DFT results

With DFT (r2SCAN), we obtain for a (100) slab of Sr₅S₄Se (space group C2/m, monoclinic) (12.3 Å film) an electron affinity of 2.3 eV.
Calculations on a 2D slab of platinum disulfide (PtS₂) (space group R-3m, rhombohedral) (3 layers) with TASK yield an electron affinity of 4.5 eV.
With DFT (PBEsol), we obtain for the (11-20) surface of ScCuOS (space group R-3m) (5.4 Å film) an electron affinity of 3.5 eV.
With HSEsol, we obtain for the (100) surface of NaLiSeO4 (space group I-4) (13.2 Å film) an electron affinity of 3.0 eV.
Calculations on a (11-20) slab of CsHSe (space group R3m, rhombohedral) (11.2 Å film) with hybrid DFT (HSE06) yield an electron affinity of 1.3 eV.
Calculations on a 2D slab of HfSeTe (space group P2₁/m, monoclinic) (2 layers) with r2SCAN+D3(BJ) yield an electron affinity of 4.9 eV.
With r2SCAN+D3(BJ)-ATM, we obtain for a (001) slab of BaAgF₅ (space group P-1, triclinic) (7.6 Å film) an electron affinity of 6.8 eV.
With BEEF-vdW, we obtain for the (010) surface of Hg3S2Se (space group Cmc21) (10.9 Å film) an electron affinity of 5.2 eV.
Calculations on the (100) surface of CsRb4I5 (space group Immm) (7.8 Å film) with DFT (PBEsol) yield an electron affinity of 1.8 eV.
With HSEsol, we obtain for the (11-20) surface of NaGdSe2 (space group R-3m) (6.2 Å film) an electron affinity of 2.9 eV.
With SCAN+rVV10, we obtain for a (100) slab of Ca₂AsH (space group P4/nmm, tetragonal) (10.9 Å film) an electron affinity of 1.7 eV.
With vdW-DF-cx, we obtain for a (100) slab of BaZnTiSe₄ (space group P4/nbm, tetragonal) (4.1 Å film) an electron affinity of 3.6 eV.
With hybrid DFT (HSE06), we obtain for the (10-10) surface of AgF (space group P63/mmc) (7.9 Å film) an electron affinity of 4.9 eV.
Calculations on a (100) slab of Cd₂SnGeAs₄ (space group I-42m, tetragonal) (14.7 Å film) with DFT (r2SCAN) yield an electron affinity of 4.9 eV.
With hybrid DFT (HSE06), we obtain for a (010) slab of Fr₂Na₃Br₅ (space group C2/m, monoclinic) (9.3 Å film) an electron affinity of 1.9 eV.
With hybrid DFT (HSE06), we obtain for the (110) surface of Al2CO (space group I-42d) (9.4 Å film) an electron affinity of 3.4 eV.
Calculations on S_{Se} (3-fold site) in a sheet of hafnium triselenide (HfSe₃) (1 in 48) with DFT (LDA) yield an electron affinity of 5.0 eV.
Calculations on Ge_{In} in a sheet of indium monosulfide (InS) (1 in 18) with hybrid DFT (HSE06) yield an electron affinity of 4.5 eV.
Calculations on a (100)-oriented slab of TlCu₃Se₂ (about 14 Å thick) with DFT (PBEsol) yield an electron affinity of 3.9 eV.
With DFT (r2SCAN), we obtain for a (10-11) slab of hexalithium uranate (Li₆UO₆) (space group R-3m, rhombohedral) (15.5 Å film) an electron affinity of 2.6 eV.
Calculations on the (001) surface of Rb2Te5 (space group C2/m) (15.3 Å film) with DFT (r2SCAN) yield an electron affinity of 2.9 eV.
Calculations on a 2D slab of diindium pentatelluride (In₂Te₅) (space group C2/m, monoclinic) (1 layer) with rVV10 yield an electron affinity of 4.1 eV.
Calculations on a (010) slab of Na₄TlI₅ (space group Immm, orthorhombic) (13.2 Å film) with hybrid DFT (HSE06) yield an electron affinity of 1.9 eV.
With DFT (PBEsol), we obtain for a (110) slab of CoAsO₄ (space group Imma, orthorhombic) (4.0 Å film) an electron affinity of 6.0 eV.